DFT results

## iridium (Ir) in #225, (111) cleavage with H occupying interstitial sites on the fracture plane, 3.91 H per nm² or 1 per 4 primitive cells of the plane, neutral cell, cut between atomic planes 2.22 Å apart
PBEsol on rescaled r²SCAN geometries results
remark: not checked against measurements
relaxed work of separation W_sep (both surfaces combined): 4.41 J m-2

## zinc(II) sulfide (ZnS) in #216, cleavage along the (110) plane, cut between atomic planes 1.91 Å apart, with Zn and S outermost on both sides
HSE06 on r²SCAN geometries results
remark: not checked against measurements
Griffith work of fracture after relaxation in a 1×1 in-plane cell (both fracture surfaces together): 0.948 J m-2

## titanium disilicide (TiSi2) in #70, cleavage along the (001) plane, C54 structure, axes b < a < c, cut between atomic planes 2.13 Å apart, with Ti and Si outermost on both sides
PBEsol on rescaled r²SCAN geometries results
remark: not checked against measurements
Griffith work of fracture after relaxation in a 1×1 in-plane cell (both fracture surfaces together): 4.28 J m-2
unrelaxed cleavage energy (total for both faces): 4.29 J m-2
peak cohesive stress in unrelaxed cleavage, approximated by the stress at r2SCAN's peak-stress opening: 36.6 GPa

## magnesia (MgO) in #225, cleavage along the (100) plane, cut between atomic planes 2.10 Å apart, with Mg and O outermost on both sides
HSE06 on r²SCAN geometries results
remark: not checked against measurements
Griffith work of fracture after relaxation in a 1×1 in-plane cell (both fracture surfaces together): 1.974 J m-2

## lanthanum(III) oxide (La2O3) in #164, cleavage along the (0001) plane, A-type structure, cut between atomic planes 1.79 Å apart, with O outermost on both sides
HSE06 on r²SCAN geometries results
remark: not checked against measurements
Griffith work of fracture after relaxation in a 1×1 in-plane cell (both fracture surfaces together): 1.465 J m-2

## aluminum (Al) in #225, cleavage along the (211) plane, cut between atomic planes 0.81 Å apart
r²SCAN+rVV10 on r²SCAN geometries results
remark: not checked against measurements
Griffith work of fracture after relaxation in a 1×1 in-plane cell (both fracture surfaces together): 2.52 J m-2
unrelaxed cleavage energy (total for both faces): 2.56 J m-2
peak cohesive stress in unrelaxed cleavage, approximated by the stress at r2SCAN's peak-stress opening: 14.6 GPa

## zirconium monocarbide (ZrC) in #225, cleavage along the (211) plane, a cut that shares one atomic plane's atoms between the two sides, with C outermost on one side and Zr on the other
RPBE on rescaled r²SCAN geometries results
remark: not checked against measurements; may depend on the slab's thickness; a molecule has left the face, so the crystal has begun to decompose
Griffith work of fracture after relaxation in a 1×1 in-plane cell (both fracture surfaces together): 4.81 J m-2

## copper (Cu) in #225, decohesion at a (111) layer of bismuth atoms substituting for copper, 4.52 Bi per nm² or 1 per 4 primitive cells of the plane, neutral cell, cut between atomic planes 2.06 Å apart
r2SCAN results
remark: not checked against measurements; the guests by themselves already part the crystal
relaxed work of separation W_sep (both surfaces combined): 0.959 J m-2

## Co in P63/mmc, cleavage on the (0001) plane, cut between atomic planes 1.98 Å apart
PBEsol results
remark: not checked against measurements
Griffith work of fracture after relaxation in a 1×1 in-plane cell (both fracture surfaces together): 5.08 J m-2
unrelaxed cleavage energy (total for both faces): 5.15 J m-2
maximum traction under rigid separation: 36.3 GPa
opening δ at σ_max: 0.54 Å
rigid W_sep per broken bond: 0.56 eV

## silicon (Si) in #227, cleavage along the (311) plane, with a stepped cut in a cell of 7.69 × 13.33 Å at 73°
HSE06 on r²SCAN geometries results
remark: not checked against measurements
relaxed work of separation W_sep for the lowest-energy structure found with r2SCAN (both surfaces combined): 3.00 J m-2

## tungsten carbide (WC) in #187, cleavage along the (10-10) plane, WC-type structure, cut between atomic planes 1.68 Å apart, with C outermost on one side and W on the other
r²SCAN+rVV10 on r²SCAN geometries results
remark: not checked against measurements
Griffith work of fracture after relaxation in a 1×1 in-plane cell (both fracture surfaces together): 8.21 J m-2
unrelaxed cleavage energy (total for both faces): 9.38 J m-2
peak cohesive stress in unrelaxed cleavage, approximated by the stress at r2SCAN's peak-stress opening: 69.6 GPa

## NiSi2 in Fm-3m, cleavage on the (111) plane, fluorite-type structure, cut between atomic planes 1.55 Å apart, with Si outermost on both sides
r2SCAN results
remark: not checked against measurements
Griffith work of fracture after relaxation in a 1×1 in-plane cell (both fracture surfaces together): 2.30 J m-2
unrelaxed cleavage energy (total for both faces): 2.43 J m-2
maximum traction under rigid separation: 24.7 GPa
opening δ at σ_max: 0.39 Å
rigid W_sep per broken bond: 0.38 eV